Computed values

aqueous conversion of [Ce(C9H6NO)(H2O)6]²⁺ (square antiprismatic, doublet, ligand bound by 1 phenolic O and 1 ring N) to [Ce(C9H6NO)(H2O)7]²⁺ (dodecahedral, doublet, ligand bound by 1 phenolic O), balanced by liquid water; ligand, in any protonation state: 8-hydroxyquinolinate by PBE0-D3(BJ)/SMD//B3LYP-D4 with no outer waters (remark: not checked against measurements) -> Gibbs energy change under standard-state conditions at 25 °C 17.3 kJ/mol